First-principles data

Within r²SCAN+rVV10, SrCaNi2Al6 [Amm2] is found to have a formation energy of -0.36 eV per atom. Within DFT-PBEsol, monoclinic F₃₄Fe₇Sn₇ [C2/m, no. 12] (remark: not the ground state) is found to have a cell volume per atom of 14.1 A^3/atom. orthorhombic Al₃GeNa₄ [Pmm2, no. 25] was studied in DFT-PBEsol, where its density of states N(E) averaged over approximately EF ± 0.2 eV equals 0.398 states/eV per atom. Within DFT-r2SCAN, tetragonal Al₈Pb [I4/mmm, no. 139] (lattice parameters set to Al₈Ge values) is found to have a ⟨dNN⟩ of 2.704 angstrom and a ⟨dNN⟩ (Pb site, 12-fold coordination) of 2.927 angstrom.